crystal	space group	method	remark	energy of mixing from Hf2RuZn and Nb2RuZn in the P4/mmm structure [meV/atom]
HfNb3Ru2Zn2	I4mm	DFT (LDA)	doubtful: it includes the strain energy of another functional's geometry	37.61